Computed values

rMS-RPBEl run on Nb3WSeTe7 in Cm finished: density of states within about 0.4 eV of the Fermi level = 0.628 states/eV per atom
PBEsol run on Rb₂KTlBr₄ in P2/m, No. 10, tellurium-for-bromine substitution (Te_Br) (next to 2 K, 3 Rb and 1 Tl), 1 out of 16 finished: net spin moment of the cell = 1 μB, largest spin moment on one atom = 0.377 μB
r2SCAN+rVV10 run on Co3NiP4 in Pm, neutral P vacancy (next to 5 Co and 1 Ni), 32-atom cell, from the pure elements finished: defect formation energy = 1.0 eV
HSE06 run on Sr₃Ca₃As₄P₂ in P6̄2m, No. 189, tin-for-phosphorus substitution (Sn_P), 1 out of 6 (remark: doubtful) finished: net spin moment of the cell = 1 μB
PBEsol run on Cu2ZnIn2SeS4 in Cm finished: volume = 21 Å³/atom
HLE17 run on Sc2BiS in R-3m, (11-20) surface, 3.8 Å film finished: work function = 4.4 eV
r2SCAN+D3(BJ) run on Ga₂SnTe in I4̄2d, No. 122 (remark: doubtful: it includes the strain energy of another functional's geometry) finished: energy of formation = -0.2 eV/atom
r2SCAN run on CaAlSiN₃ (CASN) in P2₁, No. 4, neutral silicon vacancy defect (Vac_Si), supercell of 36 atoms finished: net spin moment of the cell = 4 μB, largest spin moment on one atom = 0.661 μB
N12 run on ZrIr₂Zn in Fm3̄m, No. 225, neutral iridium vacancy defect (Vac_Ir), 32-site supercell, all Δμ = 0 relative to the elemental phases (remark: doubtful: it includes the strain energy of another functional's geometry) finished: defect formation energy = 1.9 eV
r2SCAN run on BeZn₃TeS₃ in R3m, No. 160 finished: mean electron mass = 0.27 m_e
MVS run on alpha-MoO3 in Pnma finished: computed widest gap near the Fermi level = 2.440 eV, computed gap between filled and empty levels = 2.440 eV; vs measured: band gap 2.9 eV
SG4 run on HfZrCuSi₄, (001) surface slab, thickness ≈ 7 Å, indices referred to the ordered cell, Au substituted for the outermost Cu finished: computed band gap = 0.0 eV
vdW-DF3-opt2 run on Sc₃RhAl₃Si₂(101̄0) surface in P6̄2m, No. 189, film 22.8 angstroms in thickness finished: computed band gap = 0.0 eV
r2SCAN run on Cu2GeSSe2 in Cm, P substituting for S, 1 in 6 finished: lattice constant a = 6.660 Å, lattice constant b = 11.56 Å, lattice constant c = 6.344 Å, mean distance from the doped site to its 4 nearest neighbours = 2.266 Å, change in volume per atom = -0.229 %
HSEsol run on WCo₈(001) surface in I4/mmm, No. 139, film 5.2 angstroms in thickness finished: work function = 4.4 eV
PBEsol run on Pt5AgZn4 in P4/mmm, neutral Ag-on-Pt antisite (site 3 of 3), 40-atom cell finished: density of states within about 0.4 eV of the Fermi level = 0.254 states/eV per atom
HSE06 run on LaRh₆Si₃Sb in P6̄m2, No. 187 finished: density of states within about 0.4 eV of the Fermi level = 0.291 states/eV per atom
r2SCAN+SOC run on LaNiGa₃ in I4mm, No. 107, zinc-for-gallium substitution (Zn_Ga) (6-fold site), 1 out of 15 finished: density of states within about 0.4 eV of the Fermi level = 0.494 states/eV per atom
r2SCAN run on Hf₂VSnS₈ in P2/m, No. 10, two-dimensional (2D) nanosheet, 2-layer finished: net moment = 0.1 μB/atom
r2SCAN run on Ca2LaCu4Si4 in Immm, neutral Cu vacancy (3-fold site), 33-atom cell, from the pure elements finished: defect formation energy = 1.2 eV
LDA run on NbVO5 in Pnma, Mn substituting for V, 1 in 4 finished: net spin moment of the cell = 2 μB, largest spin moment on one atom = 1.348 μB
r2SCAN run on Sc₄AsS₃ in Cmmm, No. 65 finished: volume = 18 Å³/atom
PET-OMat-S (machine-learned potential) run on MgSc₂SnSi in Pmc2₁, No. 26 finished: bulk modulus = 75 GPa
PBEsol run on MnFe₁₄Ge in Cmmm, No. 65, neutral antisite germanium on the iron sublattice (Ge_Fe) (site 4 of 6), supercell of 32 atoms finished: density of states within about 0.4 eV of the Fermi level = 0.975 states/eV per atom, spin polarisation near the Fermi level = 19.76 %, net spin moment of the cell = 58.42 μB, largest spin moment on one atom = 2.235 μB
HISS run on Sr₂Ca₆IrPd in Fm3̄m, No. 225, neutral strontium vacancy defect (Vac_Sr), supercell of 30 atoms finished: density of states within about 0.4 eV of the Fermi level = 0.596 states/eV per atom
HSE06 run on ZnTe in P42/mnm finished: lattice constant a = 7.489 Å, lattice constant c = 4.362 Å, density = 5.240 g/cm³, mean distance to the nearest neighbour = 2.640 Å, shortest distance between two atoms = 2.640 Å; vs measured: ZnTe (zincblende, F-43m): density 5.7 g/cm³
HSE06 run on Zr3Mo3N4 in R32, neutral N interstitial, 40-atom cell, from the pure elements (remark: doubtful: it includes the strain energy of another functional's geometry) finished: defect formation energy = -0.8 eV
PBEsol run on SnPb2CdS4 in P4/mmm finished: volume = 24 Å³/atom
PBEsol run on LaMnF₅ in C2/c, No. 15, iron-for-manganese substitution (Fe_Mn), 1 out of 4 (remark: not the ground state) finished: net spin moment of the cell = 19 μB, largest spin moment on one atom = 4.284 μB
r2SCAN-L run on Zr3Ni2Si4 in C2/m finished: density of states within about 0.2 eV of the Fermi level = 0.392 states/eV per atom
PBEsol run on Mn₂Rh₃Ge, (010) surface slab, ca. 13 Å thick, in the ordered crystal's own setting finished: net moment = 1.4 μB/atom
r2SCAN+rVV10 run on Fe₁₃Co₂Ni in P4/mmm, No. 123, palladium-for-cobalt substitution (Pd_Co) (site 1 of 2), 1 out of 4 (remark: doubtful: it includes the strain energy of another functional's geometry) finished: substitution energy = 0.5 eV